{"formula": "Ca4FeAl5Si6O26H2", "sg": "Pm", "xc": "r²SCAN+U", "density [g/cm³]": 3.41, "energy above competing phases [meV/atom]": 2}
{"formula": "NbI3", "sg": "Pmmn", "xc": "r²SCAN+rVV10", "density [g/cm³]": 5.46, "energy above competing phases [meV/atom]": 22, "cohesive energy [eV/atom]": 3.39}
{"formula": "SnAl4K2Te8", "sg": "C2", "xc": "DFT-r2SCAN", "density [g/cm³]": 4.42, "energy above competing phases [meV/atom]": 34, "cohesive energy [eV/atom]": 3.21}
{"formula": "AlSF", "sg": "I-4m2", "xc": "DFT-r2SCAN", "density [g/cm³]": 2.65, "energy above competing phases [meV/atom]": 56, "cohesive energy [eV/atom]": 4.83}